DFT results

With r2SCAN with spin-orbit coupling, by independent particles and with the shift to HSE06's gap, we obtain for MgHgTe$_{2}$ [R3m] (gap: HSE06, wavelength: 589, thickness: 500) a variation of the optical absorption onset with polarisation (SOC included) of 0.17 eV, an absorption coefficient at 589 nm with SOC of 9.99 per μm, a solar cell efficiency limit η$_{max}$ at 500 nm absorber thickness including spin-orbit interaction of 24.1 % and an independent-particle electronic dielectric constant ε$_{∞}$ with SOC of 8.13.
With r2SCAN with spin-orbit coupling, by independent particles and with the shift to G0W0's gap, we obtain for Zn$_{2}$Si$_{2}$SbAs$_{3}$ [C2] (gap: G0W0, wavelength: 589, thickness: 500) a variation of the optical absorption onset with polarisation (SOC included) of 0.21 eV, a solar cell efficiency limit η$_{max}$ at 500 nm absorber thickness including spin-orbit interaction of 24.7 % and an independent-particle electronic dielectric constant ε$_{∞}$ with SOC of 10.99.